Rb2NaKH4 [Cmmm] was studied in GGA-PBEsol, where its Debye characteristic temperature from elastic data equals 239.2 K.
Within HSE, LaZnGe [P6/mmm] is found to have a D(E) averaged from about 0.2 eV below to about 0.2 eV above EF of 0.468 states/eV per atom.